First-principles data

Calculations on orthorhombic NbMo5W3 in Imm2 with SOGGA yield a volume of 15.6 Å³ per atom.